Computed values

With r2SCAN on PBEsol geometries, we obtain for vacancies created by randomly removing Al atoms in Al8Mo3 (space group C2/m) (8% of Al sites, equivalent to 6.1 per 100 total lattice sites) an approximate relative contribution of aluminum to the PDOS at EF of 8 % and an approximate relative contribution of molybdenum to the PDOS at EF of 92 %. Calculations on randomly located carbon interstitial defects (C_i) in Al2Cu (space group I4/mcm) (6.2 for every 100 atomic sites of the perfect crystal) with r2SCAN on PBEsol geometries yield an approximate relative contribution of copper to the PDOS at EF of 53 %, an approximate relative contribution of aluminum to the PDOS at EF of 40 % and an approximate relative contribution of carbon to the PDOS at EF of 7 %. With r2SCAN on PBEsol geometries, we obtain for randomly located boron interstitial defects (B_i) in Al (space group Fm-3m) (5.8 for every 100 atomic sites of the perfect crystal) an approximate relative contribution of aluminum to the PDOS at EF of 90 % and an approximate relative contribution of boron to the PDOS at EF of 10 %. With r2SCAN on PBEsol geometries, we obtain for randomly placed Al vacancies in Ni2Al3 (space group P-3m1) (3.0 per 100 lattice sites, or 5% of the Al sites) an approximate relative contribution of aluminum to the PDOS at EF of 16 % and an approximate relative contribution of nickel to the PDOS at EF of 84 %. Calculations on structurally amorphous Rh65O35 (melt-and-quench method) with r2SCAN on PBEsol geometries (remark: a learned potential made the glass) yield an approximate fraction of the projected DOS at the Fermi energy on Rh atoms of 92 % and an approximate fraction of the projected DOS at the Fermi energy on O atoms of 8 %. With GGA-PBEsol, we obtain for atomic site-swapping disorder in Al3Os2 (space group I4/mmm) (long-range order parameter 0.75, where 1 is ordered and 0 random, begun with parallel moments) an approximate relative contribution of aluminum to the PDOS at EF of 6 % and an approximate relative contribution of osmium to the PDOS at EF of 94 %. Calculations on atomic site-swapping disorder in AlTi (space group P4/mmm) (S_LRO = 0.90, versus 1 for the ordered crystal and 0 for random site occupancy) with r2SCAN on PBEsol geometries yield an approximate relative contribution of titanium to the PDOS at EF of 98 % and an approximate relative contribution of aluminum to the PDOS at EF of 2 %. With r2SCAN on PBEsol geometries, we obtain for randomly distributed Al_W substitutional defects in NW2 (space group I41/amd) (5% of W sites, equivalent to 3.1 per 100 total lattice sites) an approximate relative contribution of tungsten to the PDOS at EF of 92 %, an approximate relative contribution of nitrogen to the PDOS at EF of 7 % and an approximate relative contribution of aluminum to the PDOS at EF of 0.0 %.